First-principles data

With vdW-DF-cx, we obtain for In2AlSb3 (C222_1) (with the lattice vectors of Ga2AlSb3) a theoretical band gap of 0.94 eV. Calculations on In2GaSe3 (C2/m) with PBE+D3(BJ) yield a formation enthalpy of -0.47 eV per atom.